Calculated properties

With HSE, we obtain for copper-site cobalt in Cu-Al compound CuAl7 (space group P4/mmm) (1 in every 4 substituted) a density of states N(E) averaged over approximately EF ± 0.4 eV of 0.314 states/eV per atom. Calculations on a neutral tellurium vacancy (next to 1 Cd and 3 Hg) in Hg4Cd2Se3Te3 (space group Cm) (36-atom supercell, elemental reference states) with PET-MAD-S 1.6 (machine-learned potential) yield a ΔEf of 1.62 eV. Calculations on a neutral titanium vacancy in titanium copper germanide TiCu2Ge (space group P4/mmm) (periodic cell with 32 atoms) with HSE yield a density of states N(E) averaged over approximately EF ± 0.4 eV of 0.415 states/eV per atom. With GGA-PBEsol, we obtain for the (0 1 0) surface of plutonium nickel carbide PuNiC2 (space group Amm2) (9.0 Å slab) a mean distance to the closest neighbouring atom of 1.795 Å, a slab thickness between the outermost nuclei of 7.862 Å and a minimum atomic pair distance r_min of 1.358 Å. With HSE, we obtain for the (0 1 0) surface of Ca-Zn-In compound Ca2Zn3In (space group Cm) (6.8 Å slab) a density of states N(E) averaged over approximately EF ± 0.2 eV of 0.387 states/eV per atom. With PBEsol+DMFT, we obtain for the (1 0 0) surface of Rh-Co compound RhCo8 (space group I4/mmm) (3.7 Å slab) a maximum dynamically screened moment of a d shell in the paramagnetic state of 1.308 μ_B, an instantaneous d-shell moment (maximum over sites) of 1.801 μ_B and an effective mass enhancement of 3.392. With HSE, we obtain for a free-standing 2D crystal of titanium trisulfide an ionization potential (IP) of 5.77 eV. Calculations on the (010) surface of AuGaTe3 (space group P-1) (6.4 Å film) with HSE yield a calculated band gap of 0.71 eV.